Calculated properties

Hg2SnF6 [P-1, no. 2] by r2SCAN+rVV10 -> NN Sn–F separation 1.95 Å, NN Hg–F separation 2.21 Å
Bi2MgSnO6 [R3] by r2SCAN meta-GGA -> NN Sn–O separation 2.03 Å, NN Mg–O separation 2.05 Å, NN Bi–O separation 2.27 Å
Li2Ni3SbO8 [R-3, no. 148] by r2SCAN+U -> NN Ni–O separation 1.90 Å, NN Li–O separation 1.94 Å, NN Sb–O separation 1.99 Å
TlYP2Se6 [P21, no. 4] by r2SCAN+rVV10 -> NN P–Se separation 2.13 Å, NN Y–Se separation 2.96 Å, NN Tl–Se separation 3.22 Å
C15H12N2O2 [Cc] by r2SCAN+rVV10 -> NN H–O separation 0.97 Å, NN C–H separation 1.08 Å, NN C–N separation 1.16 Å, NN C–O separation 1.35 Å, smallest carbon–carbon separation d_min 1.38 Å
NaBiMgBr6 [P-31c] by r2SCAN+rVV10 -> NN Mg–Br separation 2.68 Å, NN Bi–Br separation 2.86 Å, NN Na–Br separation 2.96 Å
AuScS2 [C2/m] by r2SCAN meta-GGA -> NN Au–S separation 2.30 Å, NN Sc–S separation 2.58 Å
Sc20Si12C [P2/m] by r2SCAN meta-GGA -> NN Sc–C separation 2.28 Å, NN Sc–Si separation 2.72 Å